First-principles data

Formula & Space group & System & Functional & Remark & net magnetic moment μ [Bohr magnetons per atom] & lab value \\
\hline
ReSTe & P-6m2, #187 & at 8 GPa & DFT-LDA & - & 0.00 & - \\
PdNi$_7$ & Pmmm, #47 & +0.75% biaxial strain in the (001) plane & DFT (PBE) & - & 0.60 & - \\
As$_2$FeGaO$_6$ & R3, #146 & - & PBE+U & - & 0.50 & - \\
Ru$_3$Co & Imm2, #44 & +3% uniaxial strain along [010] & SCAN & - & 0.33 & - \\
GdYSb$_2$ & R-3m, #166 & - & r2SCAN meta-GGA & - & 1.75 & - \\
NiPtF6 & R-3 & - & DFT (PBEsol) & - & 0.25 & saturation moment per atom = 0.136 μB (LiSbF6 type, 4.2 K, magnetization vs 1/H) \\
CrPS4 & C2/m & spins alternating (110) planes & optB88-vdW & - & 0.00 & - \\
MnCd3O4 & Pm-3m & - & DFT-LDA & not the ground state & 0.61 & - \\
Nd$_2$NiO$_4$ & I4/mmm, #139 & - & r2SCAN+rVV10 & not the ground state & 1.14 & - \\
CoNiAl & P3m1, #156 & -2.25% biaxial strain in the (10-10) plane & WC & - & 0.28 & - \\
Co3Cu3Sn2 & R-3m & - & DFT (PBE) & - & 0.39 & - \\
Ba$_2$Mn$_2$CoF$_{10}$ & C2/m, #12 & - & r2SCAN meta-GGA & - & 0.00 & - \\